First-principles data

With HSE06, we obtain for Cs₂AgF₅ [P4/mmm] a calculated widest band gap in the vicinity of the Fermi level of 3.732 eV and a calculated HOMO-LUMO gap of 1.462 eV.